Computed values

ZrSnSi2SO7 [Cm] was studied in PW91 (remark: doubtful: it includes the strain energy of another functional's geometry), where its energy of mixing from Zr2Si2SO7 and Sn2Si2SO7 in the Cm structure equals -28.70 meV/atom.